* clean silicon (100) surface with p(2×2) dimer buckling, band of the rock of CH3 bonded to N (mixed with the antisymmetric N-C stretch of CH3 bonded to N; the 3rd highest in wavenumber of 3 such; 2 modes per cell) at the reacting site after the step HfCp(NMe2)3 → Hf(C5H5)(NMe2)2* + NMe2*, 1.2 nm² cell: PBEsol (remark: not checked against measurements; the product may have lower forms) integrated IR absorption intensity per cell, polarised along the surface normal 0.8 km/mol
* the aqueous cleavage of the Si-Br bond of Si(SiH3)3-Br (a cluster model of silicon after a halogen's etch) by water (helped by HF), 3 further explicit waters, etchant at 1 mol/L, associative path: r²SCAN-D4/SMD//B3LYP-D4 (remark: this method missed its lab check; no saddle was found, so a constrained structure stands in for it) first transition-state free energy referenced to the reactants at infinite separation (silicon–oxygen bond formation, 25 °C) 37.8 kJ mol⁻¹
* Ru diffusion along the coincidence-site-lattice interface between Rh(111) and O-terminated α-quartz SiO₂(0001), matched at 13:4 surface cells, rotated by 13.9°, SiO2 strained by -1.5% and -1.5%: r2SCAN (remark: this method missed its lab check; an idealized interface) activation energy Q for diffusion parallel to [1̄01], incl. any defect formation 2.68 eV, activation energy Q for diffusion parallel to [12̄1], incl. any defect formation 2.68 eV
* MoSi₂ (molybdenum silicide), [001] step on the (110) surface, C11b structure, unreconstructed, one layer high: RPBE on rescaled PBEsol geometries (remark: not checked against measurements; fitted to a few narrow terraces) step interaction parameter A (E_int/L = A/w² for step length L and terrace width w) 627 meV Å
* rhombohedral BaTiO3 [R3m], interstitial Zn: r2SCAN (remark: a lower state may be missing) number of unpaired spins in charge state +2 0.0, number of unpaired spins in charge state +1 1
* a shorted capacitor of polar (Pca21) Hf0.5Zr0.5O2 (111) between Ru(0001) electrodes, 6 cation planes thick, ordered alloy, hcp Ru strained to fit the film, abrupt single-domain model, polarization counted from cubic fluorite, with Mo in place of all the outermost cations and 1 O added for each outermost cation at its top interface, polarized away from the top interface: r²SCAN+rVV10 (remark: the same calculation in HSE06 missed its lab check) φBn at the interface where P points from the electrode into the film 2.50 eV, EC − EF at the interface that the polarisation points towards 2.11 eV, hole Schottky barrier height with polarization pointing away from the interface 2.10 eV, hole barrier height for polarization directed toward the interface 2.49 eV
* reaction SiH3CH3* → SiH2CH3* + H* on Si-terminated IrSi(011) (axes b < a < c) precovered with 8.9 CH3 per nm², 1.57 nm² cell: rev-vdW-DF2 (remark: not checked against measurements; the layer rearranges into a lower form than its reference; the layer has a lower arrangement that the search missed) ΔE of reaction with adsorbates at infinite separation -0.91 eV
* amorphous In-Ga-Zn-O (In:Ga:Zn = 1:3:2), O atom (bonded to 2 Ga and 1 Zn; 3.82 Å from the defect) at interstitial H (charge -1; as a hydroxyl; nearest metals Ga at 2.5 Å, Zn at 2.5 Å, Zn at 2.6 Å, Ga at 2.7 Å and In at 2.9 Å): r2SCAN (remark: such values missed their lab check; a learned potential made the glass; metals trap two of the electrons, and in HSE06 such forms are almost never as stable as charge +1; includes a lasting rearrangement of the glass; the sign means little, as η is near 1) ¹⁷O quadrupolar coupling constant C_Q 5.57 MHz, electric-field-gradient (EFG) asymmetry η 0.94
* MgO (magnesium oxide) [Fm3̄m, no. 225], substitutional As on the Mg site, neutral, 1 unpaired electron, 1e20 defects/cm³: HSE06 (partly with r²SCAN force constants) + T-matrix and Boltzmann transport (remark: the same calculation in r2SCAN missed its lab check; leaves out scattering by the defect's spin or reorientation) lattice thermal conductivity at 300 K with defect scattering from the mass difference only 46.2 W/(m·K), phonon thermal conductivity at 300 K with defect-induced force-constant changes but no mass difference 40.1 W/(m·K)
* bare zinc-blende ZnS(110), Cl atom (bonded to Hf; one of 2 alike) of intact adsorbed HfCl4, coverage 0.82 per nm²: r²SCAN ΔSCF on r²SCAN+rVV10 geometries (remark: not checked against measurements) EB(Cl 2p3/2) − EB(Cl 2p3/2, Cl bonded to Hf in HfCl₄ gas) -1.94 eV, initial-state term of ΔEB(Cl 2p3/2) relative to Cl attached to Hf in HfCl₄ gas -0.63 eV, final-state contribution to the Cl 2p3/2 core-level shift relative to Cl bonded to Hf in gas-phase HfCl₄ -1.31 eV
* HfZrO₄ (hafnium zirconium oxide) [Pc, no. 7], pair made of substitutional Al on the Zr site and an interstitial H atom, net spin 0 μB at charge 0 and 1 μB at charge -1: HISS (remark: one charge is never the lowest (negative U)) mass-weighted structural difference ΔQ = (Σ mi ΔR_i²)^½ between charge states 0 and -1 2.01 amu^½ Å, maximum ionic displacement between the 0 and -1 charge states 0.17 Å
* aqueous-phase scission of the silicon–oxygen bond in Si(OSiH₃)(OH)₂-OSiH₃ (a molecular model for SiO₂) by the HF₂⁻ ion, 6 further explicit waters, etchant at 1 mol/L, associative path: ωB97M-V/SMD//B3LYP-D4 (remark: this method missed its lab check) ΔE_elec of the product complex vs. separated reactants -44.2 kJ mol⁻¹
* 4H-CSi [P6₃mc, no. 186], pair made of substitutional P on the Si site and substitutional Sc on the Si site, in its lowest form at each charge: HSE06 (remark: not checked against measurements) relaxation volume in charge state +1 with the Fermi level at the valence band maximum 6.3 Å^3, relaxation volume in charge state +1 with the Fermi level at the conduction band minimum 6.7 Å^3, sensitivity of the defect formation energy to biaxial tensile strain in the (001) plane, charge state +1, electron chemical potential at the VBM -256 meV/%, lowest slope of formation energy vs. tensile strain among defect orientations, uniaxial stress along [100], charge +1, Fermi level at the valence band maximum -123 meV/%, formation energy change per unit tensile strain under [100] uniaxial stress, highest value over orientations, q = +1, EF at the valence band maximum -84 meV/%
* reaction NiCp(NO)* → Ni(NO)* + (Cp)* on Ni/Si-terminated NiSi(111) precovered with 2.6 Si per nm², 1.16 nm² cell: harmonic transition-state theory on RPBE//rev-vdW-DF2 (remark: the path may rise further; only an estimate, as no saddle converged; may be too fast, as any rise to the separated fragments isn't counted) log10 of the reaction probability per gas-surface collision at 300 °C -10.8
* Ni2Al3 [P-3m1], Y migration by the vacancy mechanism, on Ni's site, paired with a vacancy of Ni: RPBE on r²SCAN geometries (remark: not checked against measurements; the host rearranges differently round the pair and the lone vacancy; in the lowest pair an atom of Al has filled the Ni vacancy and left its own site empty) Eb(solute–vacancy), with Eb > 0 for attraction 1.46 eV
* cubic Y2O3 [Ia-3], Ca on Y's site next to N on O's site, charge -1, spin 1/2, on the Y site with 6 O at a mean 2.28 Å, about C1 symmetry, nucleus: Ca with 5 O at 2.29 to 2.41 Å and 1 N at 2.51 Å, part of the defect, 2.51 Å from the atom with the most spin: r²SCAN on HSE06 geometries (remark: the isotropic part lacks core polarization) ⁴³Ca Fermi contact coupling -11.0 MHz, anisotropic ⁴³Ca hyperfine constant b (A∥ = a + 2b) -3.41 MHz
* Mo(110) (clean surface), surface Mo atom (bonded to 10 Mo, and to Ti and Br of the adsorbate; 0.1 Å below the adsorbate-free surface's top heavy atom; one of 2 alike) beside intact adsorbed TiBr4, coverage 0.89 per nm²: r²SCAN ΔSCF on r²SCAN+rVV10 geometries (remark: its lab check passed, but had no case like this; partly dissociated, with a bond stretched by over 18%; at best metastable, as a reacted form is lower) Mo 3d5/2 core-level binding energy (CLBE, Fermi-level reference, aligned to one measured peak) 227.46 eV, ΔEB(Mo 3d5/2) relative to the substrate line -0.44 eV, initial-state component of the Mo 3d5/2 binding energy shift with respect to the substrate line -0.39 eV, screening component of the substrate-referenced molybdenum 3d5/2 binding-energy shift -0.05 eV
* Sc diffusion along the coincidence interface of Rh(111) with Ti-terminated TiN(111), matched at 16:13 surface cells, rotated by 13.9°, TiN strained by -0.4% and -0.4%: PBEsol (remark: the same calculation in r2SCAN missed its lab check; an idealized interface) relative energy of substitutional Sc, referenced to the most stable Sc state there 0.00 eV
* rhombohedral Bi₂Se₃, substitutional O on the Se site, on the 6c site with 3 Bi neighbours at a mean 2.85 Å: r²SCAN+rVV10 with HSE06 band edges (remark: a lower state may be missing; this method missed its lab check) stable dopant charge state q (the only one) 0.00 e
* non-crystalline HfO₂ carrying 6.7 fluorine atoms per nm² of surface, C atom (bonded to 3 H and N; one of 4 alike) of intact adsorbed SiMe2(NMe2)2, coverage 0.84 per nm²: PBEsol ΔSCF on r²SCAN+rVV10 geometries (remark: not checked against measurements; one small patch, and a learned potential made the glass; the surface is metastable, as it has a lower form) C 1s XPS chemical shift vs. C bonded to 3 H and one N in gas-phase BDMADMS 0.64 eV
* reaction W((CH3)3CN)2(N(CH3)2)2(g) + 5 chd(g) → W(s) + 5 cyclo[CH2CH2CH2CH2CHCH](g) + 2 CH3C(CH2)CH3(g) + 4 HCN(g), chd: 1,3-cyclohexadiene: optB88-vdW//rev-vdW-DF2 (remark: this method missed its lab check, putting depositions too far uphill) ΔE_rxn (electronic) 2.79 eV, reaction free energy ΔG(T = 200 °C, pi = 1 bar for each gas) -1.09 eV, reaction free energy ΔG(T = 300 °C, pi = 1 bar for each gas) -1.83 eV, reaction free energy ΔG(T = 400 °C, pi = 1 bar for each gas) -2.56 eV
* strontium-doped Hf₀.₅Zr₀.₅O₂ in the polar Pca2_1 phase, Sr on 6.25% of cation sites with compensating V_O on 3.12% of O sites, (001) film at 0% biaxial strain, one quasi-random Hf15Zr15Sr2O62 cell, uniform polarization reversal with the polar and spacer layers swapping roles: r²SCAN+rVV10 (remark: this method missed its lab check; real films switch at far lower fields) Ec (intrinsic, max. path slope, forward) 6.5 MV/cm, backward intrinsic coercive field (maximum-slope estimate from the switching path) 3.4 MV/cm
* SiO₂(101) (α-cristobalite, 4.9 single silanols/nm²), band of the Si-O stretch of OH bonded to Si (mixed with the motion of the slab's own bonds; 5 modes per cell) at the reacting site after the step O-SiMe3* + Si2Cl6 → O-Si(SiCl3)Cl2* + SiMe3Cl (earlier: SiMe3(NMe2) binds at O-H and loses NMe2 as HNMe2; SiCl3 = trichlorosilyl), 1.6 nm² cell: rev-vdW-DF2 (remark: such values missed their lab check in r2SCAN+rVV10; the product may have lower forms) intensity-weighted average harmonic wavenumber 938 cm^-1
* amorphous GaZnO_x (Ga/Zn = 1/2), O atom (bonded to 1 Ga and 2 Zn at 1.80 to 1.95 Å), defect-free, quenched sample 4: HSE06 on r²SCAN geometries (remark: such values missed their lab check; a learned potential made the glass) ¹⁷O quadrupolar coupling constant C_Q 5.10 MHz
* homogeneous gas reaction in which Ta(CH₃O)₂(CH₃)₃ and Al(CH₃)₃ swap ligands to yield Ta(CH₃O)(CH₃)₄ and Al(CH₃O)(CH₃)₂: ωB97X-D3(BJ) activation entropy at 298 K and 1 bar relative to the separated reactants on the singlet surface -184.4 J/(mol K), ZPE contribution to ΔH‡ relative to the separated reactants on the singlet surface 6.5 kJ mol⁻¹
* aqueous [Hf(C6H10NO4)(OH)(H2O)2], capped trigonal prismatic, singlet, ligand bound by 2 alcohol O, 1 amine N and 1 carboxyl O; ligand, in any protonation state: bicinate: B3LYP-D4/C-PCM with 12 explicit outer waters hydrogen-bond number NHB (donor: outer waters, acceptor: solute) 6
* product complex for the gas-phase ligand-exchange reaction ZrHF₃ + SiH₄ → ZrH₂F₂ + SiH₃F, singlet: ωB97X-D3(BJ) Si–F separation for the bond created by the reaction 1.66 Å, Mayer bond order (MBO) of the Si–F bond created during the reaction 0.85
* O-site N with added H close to the a-HfO₂/a-In₃GaZn₂O₈ interface, 0.5 Å into the amorphous In3GaZn2O8 from interface 1: HSE06 (remark: one site in one model; the passivant doesn't stay bonded at the defect) total spin moment in charge state +3 1 μ_B, largest local magnetic moment by Hirshfeld analysis, on N, charge state +3 0.55 μ_B
* amorphous GaZnO_x (Ga/Zn = 1/5), Zn atom (neighbours O at 1.90 and 1.92 Å; H at 1.65 Å; nearest metal Ga at 2.57 Å; 1.56 Å from the defect) at an O vacancy holding one H (charge 0; as H on metal; the missing O was bonded to 1 Ga and 2 Zn; nearest metals Zn at 1.6 Å, Ga at 1.9 Å, Zn at 1.9 Å, Zn at 3.1 Å and Zn at 3.5 Å): r2SCAN (remark: a learned potential made the glass; it may ionize in a larger cell; this form is never the stable one in HSE06) s contribution to the local spin moment in the PAW sphere 0.003 electrons, atomic p spin population (PAW sphere) 0.042 electrons, d spin density integrated over the atom's PAW sphere 0.028 electrons
* theta-Al₂O₃, pair made of substitutional N on the O site and an interstitial H atom, charge +1, spin 1/2, on the O site with 3 Al at a mean 1.79 Å, about C1 symmetry, nucleus: Al with 3 O at 1.75 to 1.79 Å and 1 N at 1.83 Å, 1.83 Å from the atom with the most spin: PBEsol on HSE06 geometries (remark: this charge is never the stable one) quadrupole coupling constant CQ(²⁷Al) 5.71 MHz, ∫(ρ↑ − ρ↓) dV over the atom's Voronoi cell 0.004 electrons
* amorphous In-Ga-Zn-O (In:Ga:Zn = 2:3:1), O atom (bonded to 3 In and 1 Zn; 3.06 Å from the defect) at an O vacancy (charge 0; the missing O was bonded to 2 In and 2 Ga; nearest metals Ga at 1.6 Å, In at 1.8 Å, In at 2.5 Å, Ga at 2.8 Å and Zn at 2.9 Å): r2SCAN (remark: not checked against measurements; a learned potential made the glass; with the core hole its sign may differ) initial-state O 1s core-level shift (CLS) from the mean O binding energy in the defect-free film 0.50 eV, change in the atom's initial-state O 1s binding energy on introducing the defect 0.00 eV
* gas-phase silylation Ni(tmeda)Cl2 + SiH4 → Ni(tmeda)(SiH3)Cl + HCl, tmeda: tetramethylethylenediamine: ωB97X-D3(BJ) reacting Ni-Cl bond length in reactant 1 2.21 Å, Mayer bond index for the Ni-Cl bond that reacts in the first reactant 0.83, Hirshfeld partial charge on the Ni atom of the first reactant 0.28 e, H–Si interatomic distance for the bond undergoing reaction in the second reactant 1.48 Å, MBO(H–Si) for the reacting bond in the second reactant 0.96